First-principles data

According to r²SCAN, an O atom (bonded to 2 Ga and 2 Zn; 3.36 Å from the defect) at interstitial H (charge -1; as a hydroxyl; nearest metals Ga at 2.3 Å, Zn at 2.4 Å, Ga at 2.6 Å, Ga at 3.1 Å and Zn at 3.2 Å) in amorphous Ga-Zn oxide (Ga:Zn = 5:1) (remark: such values missed their lab check; a learned potential made the glass; metals trap two of the electrons) has a ¹⁷O C_Q of 2.60 MHz and a quadrupole asymmetry parameter η of 0.83.
At the PBE0-D3(BJ)/SMD//B3LYP-D4 level, the aqueous oxidation of the Ge-Ge bond of GeH(GeH3)2-GeH3 (a cluster model of germanium) by H2O2 with HCl (3 further explicit waters, etchant at 1 mol/L, its parts already together, one-step oxidation) (remark: this method missed its lab check; ωB97M-V's barriers for Ge and SiGe are far above those from measured etch rates) shows a Gibbs free energy barrier at 25 °C (largest rise from the reactants or any preceding minimum) of 131.9 kJ/mol and a log10 k (Eyring, per bond, k in s⁻¹, 25 °C, 1 M preassociated etchant) of -10.3.
According to HSE06 on r²SCAN geometries, an In atom (bonded to 6 O at 2.12 to 2.19 Å) in amorphous In-Ga oxide (In:Ga = 1:2) (defect-free, quenched sample 6) (remark: such values missed their lab check, which had only other elements; a learned potential made the glass) has a nuclear quadrupole interaction constant C_Q(¹¹⁵In) of 110 MHz.
At the DD-PBE0 on r²SCAN geometries level, a single interstitial W atom in a-Ga₂O₃ (E_F halfway between the valence and conduction band edges) (remark: not checked against measurements; a learned potential made the glass; a higher charge may be more stable; charge or spin leaves the guest in some cells) shows a stable charge state q of 5 e.
According to r²SCAN with HSE06 band edges, interstitial Ti in Al7BN8 (Cm) (an ordered alloy) (remark: a lower state may be missing; less sure for a partly filled d or f shell; a charge may not be stable; the host's gap may be too narrow) has an acceptor level (0/-) above E_v of 3.70 eV, an acceptor level (0/-) below E_c of 1.39 eV, a double acceptor level (-/2-) above E_v of 3.75 eV and a double acceptor level (-/2-) below E_c of 1.33 eV.
At the r²SCAN+rVV10 level, the reaction H(g) → H(surface) on initially bare InP(110), after adsorbing 10.9 H per nm² (1.47 nm² cell) (remark: this method missed its lab check on metals; a rebuilt layer, which a real surface needn't reach) shows an avg. reaction energy, zero to current coverage of -2.43 eV.
At the TASK on r²SCAN geometries level, chlorine-doped TiO₂ in the anatase (I41/amd) structure (Cl on 3.12% of O sites, 1.8×10²¹ Cl atoms per cm³) (periodic neutral doping, host r2SCAN lattice, single mirror plane at the site, without spin-orbit coupling) (remark: the same calculation in HSE06 missed its lab check) shows a calculated ΔE_g on doping (host-like band edges) of 0.217 eV.
According to transition-state theory on HSE06-D3(BJ)//r²SCAN+rVV10, the reaction C2H5* → H* + C2H4(g) (β-hydride elimination; the group's β H atom goes to the In atom that bore the alkyl) at two neighbouring top atoms (In-C2H5 and In-H) on H/InN(0001), with the reaction site excluded from the H coverage (0.75 ML H coverage, 1.30 nm² surface cell) (remark: not checked against measurements; the products lie above the transition state) has a log10 of the rate constant in s⁻¹ at 400 °C of 4.3, a log10 of the rate constant in s⁻¹ at 550 °C of 5.8 and a log10 of the rate constant in s⁻¹ at 700 °C of 6.9.
According to PBE0-D3(BJ) on r²SCAN+rVV10 geometries, the reaction Al-N + H2S → Al-SH + H-N of one molecule with one Al-N bond in AlN with an amorphous structure (at one 1.81 Å bond picked for a low transition state and for a low product, with the attacked Al bonded to 4 N, and the leaving N to 4 Al at angles of 86°, 109° and 126° to the bond) (remark: a learned potential made the glass; the attacked bond doesn't fully break) has a calculated E_g(Γ) at the transition state of 4.31 eV and a calculated product-state energy gap of the cell at the Gamma point of 4.26 eV.
At the rev-vdW-DF2 level, ruthenocene on a clean titanium (0001) surface (molecular adsorption, coverage 0.84 nm⁻²) (remark: the same calculation in r2SCAN+rVV10 missed its lab check; the program warned about an electronic state; partly dissociated, with a bond stretched by over 18%) shows an adsorbate binding energy E_b (more negative = stronger binding) of -6.82 eV.
At the r²SCAN on HSE06 geometries level, the Nb_Zr–Sc_Zr pair in baddeleyite (ZrO₂) (charge -1, spin 1/2, about C1 symmetry, nucleus: Sc with 7 O at 2.07 to 2.32 Å, part of the defect, 3.87 Å from the atom with the most spin) (remark: not checked against measurements) shows an e²qQ/h of ⁴⁵Sc of -8.94 MHz.
At the r²SCAN+rVV10 level, the band of the O-H stretch of hydrogen-bonded OH bonded to Si (the lower in wavenumber of 2 such; one mode per cell) at the reacting site after the step O-Ru(C5H5)(CO)2* + H2O → O-Ru(OH)(CO)2* + CpH (earlier: RuCpEt(CO)2 binds at O-H and loses Et as C2H6) on α-cristobalite SiO₂(101) slab bearing 4.9 single silanols (≡Si-OH) per square nanometer of surface (in-plane cell area of 1.6 nm²) (remark: such values missed their lab check in r2SCAN+rVV10; the product may have lower forms) shows a harmonic frequency of 2713 1/cm and an ω_harm (D in place of H) of 1988 1/cm.
At the PBEsol on rescaled r²SCAN geometries level, cleavage on the (111) plane of BN (F-43m) (cut between atomic planes 1.56 Å apart, with B outermost on one side and N on the other) (remark: not checked against measurements; the slab has begun to turn into another phase; may depend on the slab's thickness) shows a sum of the unrelaxed surface energies of the two cleavage faces (γ_1 + γ_2) of 13.53 J/m².
At the r²SCAN level, a Si vacancy near the interface of Si4O5N2 on Si(001) (1.0 Å into the Si from interface 1, at a site bonded to 1 O + 3 Si) (remark: one site in one model; one charge is only metastable; a nearby site is lower; a lower state of another sort isn't counted; not converged with the cell's size; the same calculation in HSE06 missed its lab check) shows a -1/-2 CTL with respect to the VBM of Si of 1.18 eV.
According to one-shot HSE06 on r²SCAN+rVV10 orbitals and geometries, the 6-cation-layer free-standing (001) slab of α-PbO₂-structured GeO₂ (Pbcn) (indexing cell 4.3 × 5.3 × 4.8 Å, surface cell 2×1, H₂O coverage per face: 5 per 46 Å²) (remark: not checked against measurements; some molecules are loosely bound and turn easily; sensitive to the arrangement of H) has an ionisation energy minus that of the adsorbate-free film (taken from the bulk valence band edge, mean of both sides) of -1.75 eV.
According to r²SCAN+rVV10, the reaction Mg-O + HF → Mg-F + H-O of one molecule with one Mg-O bond in amorphous CaMgSi2O6 (at one 1.92 Å bond picked for a low transition state, with the attacked Mg bonded to 5 O, and the leaving O to 1 Si, 1 Mg and 1 Ca at angles of 119° and 131° to the bond) (remark: this method missed its lab check on reaction energies; a learned potential made the glass; other bonds change too; the search is unsure in glasses with a metal; the molecule falls apart with no barrier; the attacked bond doesn't fully break) has a reaction energy ΔE referenced to the isolated molecule and the bare glass, negative if favorable of -1.60 eV.
At the DD-PBE0 on HSE06 geometries level, Mg incorporated on the Si sublattice neighboring vanadium incorporated on the Si sublattice in 4H-SiC (4H polytype, charge 0, spin 1/2, on the hexagonal site of Si and the quasi-cubic site of Si, about C1 symmetry, nucleus: C with 3 Si at 1.82 to 1.83 Å and 1 Mg at 2.08 Å, 3.43 Å from the atom with the most spin) shows a ¹³C Fermi contact term a of 14.3 MHz, an anisotropic ¹³C HFC A_aniso (A∥ = A_iso + 2A_aniso) of 16.4 MHz and a N↑ − N↓ in the atom's Voronoi cell of 0.161 electrons.
According to HSE06 on r²SCAN geometries, an In atom (bonded to 5 O; to 6 O without the defect; 3.94 Å from the defect) at interstitial H (charge -1; as a hydroxyl; nearest metals In at 2.4 Å, In at 2.6 Å, Zn at 2.7 Å, Zn at 2.7 Å and In at 2.8 Å) in amorphous oxide of In and Zn in the atomic ratio 2:1 (remark: such values missed their lab check, which had only other elements; a learned potential made the glass; it may ionize in a larger cell; metals trap two of the electrons, and in HSE06 such forms are almost never as stable as charge +1) has a nuclear quadrupole interaction constant C_Q(¹¹⁵In) of 283 MHz.
At the harmonic transition-state theory on RPBE//rev-vdW-DF2 level, the reaction SiH3Cl* → SiH2Cl* + H* on Si-terminated tetragonal MoSi2(112) precovered with 6.5 Br per nm² (1.24 nm² cell) (remark: the layer has a lower arrangement that the search missed; the barrier may be too high, as the path starts above the reactants' lowest state; the surface itself rearranges; the layer rearranges into a higher form than its reference, and a lower one may exist) shows a common logarithm of the reaction probability per surface collision from the gas phase at 300 °C, layer blocking not included of -21.5.
At the HSE level, the Mn_Ga–Si_Ga pair in wurtzite GaN (P6₃mc, No. 186) (charge 0, spin 5/2, about Cs symmetry, nucleus: Si with 4 N at 1.74 to 1.79 Å, part of the defect, 3.18 Å from the atom with the most spin) (remark: the isotropic part lacks core polarization) shows a smallest-magnitude principal value of the ²⁹Si hyperfine tensor of -2.08 MHz, a ²⁹Si principal hyperfine coupling constant (intermediate in magnitude) of -2.34 MHz and a ²⁹Si A-tensor eigenvalue of greatest magnitude of -3.69 MHz.
At the rev-vdW-DF2 level, HfSSe/SnS₂ heterobilayer (top/bottom) in AbC/AcB stacking, upper layer Se-Hf-S bottom to top (stacking written from the bottom layer up, anion sites capitalized, lattice mismatch fully accommodated by strain) (remark: not checked against measurements) shows a ΔV (top vacuum − bottom vacuum) of 141.4 mV, an in-plane rigid-layer mode frequency of 14.6 1/cm and an interlayer breathing mode of rigid layers of 31.1 1/cm.
According to GGA-PBEsol, antipolar Pbca-Hf₀.₅Zr₀.₅O₂ with 6.25% of the host cations replaced by strontium and 6.25% by tungsten (fully relaxed, single Hf₁₄Zr₁₄Sr₂W₂O₆₄ SQS) (remark: not checked against measurements) has an energy referenced to the polar Pca21 structure of -12.2 meV per formula unit.
According to r²SCAN ΔSCF on r²SCAN+rVV10 geometries, an N atom (bonded to N, and to N and Si of the surface) of intact adsorbed N2O on β-Si₃N₄ (0001) surface without adsorbates (coverage 0.67 × 10¹⁴ cm⁻²) (remark: its lab check passed, but had no case like this; the surface is metastable, as it has a lower form; less sure, as electrons probably drifted into a level that the hole pulls down) has a N 1s BE (vs. E_vac of the adsorbate-free surface, one-point calibration to experiment) of 407.29 eV, a binding energy offset of the nitrogen 1s photoemission peak from the substrate's own peak of 4.65 eV and a N 1s final-state shift vs. the substrate line of 0.01 eV.
According to PBEsol on rescaled r²SCAN geometries, an isolated 0.65 nm thick (11-20) slab of MoP (P-6m2, No. 187) (4 atomic planes, ordered array of 5.6 F adatoms per nm² on the upper surface, at 300 K, current flow in the [1-100] direction) (remark: not checked against measurements) has a Sharvin conductance per width G_Sh/W at a Fermi-level offset of -0.2 eV of 2.40 G₀/nm, a Sharvin conductance per width G_Sh/W at a Fermi-level offset of -0.1 eV of 2.09 G₀/nm, a Sharvin conductance per width G_Sh/W at a Fermi-level offset of +0.1 eV of 0.977 G₀/nm and a Sharvin conductance per width G_Sh/W at a Fermi-level offset of +0.2 eV of 2.27 G₀/nm.